r²SCAN gives Ar_i diffusion in ordered ferroelectric ZrHfO4 (neutral charge state) (remark: r2SCAN's barrier changed by -0.35 eV from the smaller supercell to the larger, so it may not be converged in the cell's size; this method missed its lab check) an energy barrier to migration along [0 0 1] of 1.50 eV. RPA+ on HSE06's orbitals predicts that interstitial vanadium diffusion in monoclinic HfO2 (2+ charge state, unpaired electrons: 3) (remark: this method missed its lab check) has an energy barrier to migration along [1 0 1] of 2.83 eV. HSE06 gives N_i diffusion in bulk 2H-WS2 (neutral charge state, unpaired electrons: 1) an Em in the (0 0 1) plane of 2.70 eV. r2SCAN+rVV10 on a learned potential's paths gives Se_i diffusion in zinc-blende CdSe (path: the easiest) an activation barrier for hopping of 0.22 eV.